formula; space group; method; remark; enthalpy of mixing ΔH_mix from the C2 end members SrCaN4 and BaCaN4 [meV/atom]
BaSrCa2N8; P2, no. 3; r2SCAN+D4; doubtful: it includes the strain energy of another functional's geometry; 7.316